Simulation summary

Compound & Space group & Functional & Remark & Result \\
\hline
CaIrGe & #62 & DFT-r2SCAN & - & unscreened free-carrier plasma energy ħω_p 3.58 eV; minimum unscreened ħω_p over polarizations 2.47 eV; lowest bulk plasmon energy 16.36 eV; total solar absorptance of an opaque surface 50 %; fraction of daylight transmitted by a 10-nm-thick film 34 %; energy width ΔE of the hyperbolic window 0.00 eV \\
BaAu3Ga2 & Cmcm & DFT-r2SCAN & metallic, and in good metals electrons carry most of the heat & B/G ratio 3.45; longitudinal elastic wave velocity (vl) 3.04 km s⁻¹; shear-wave speed cs 1.39 km s⁻¹; vm 1.57 km s⁻¹; Debye characteristic temperature 166 K; minimum lattice thermal conductivity 0.41 W/m-K \\
Ag₅SbS₄ & #36 & DFT-r2SCAN & - & hole effective mass along the a axis 0.64 mₑ; mh* (∥ c) 1.8 mₑ; effective mass of holes in the b direction 8.8 mₑ \\
Ti₆CoZn & #139 & DFT-r2SCAN & - & average Bader volume per Ti atom 14.9 Å^3; average Bader volume per Co atom 18.8 Å^3; average Bader volume per Zn atom 18.2 Å^3 \\